Pb3ZrTi2O9 in Pmm2, biaxially strained by +3% in the (010) plane, cell otherwise fixed | r2SCAN | elastic strain energy 14.64 meV/atom | mean biaxial stress (tension positive) 5.624 GPa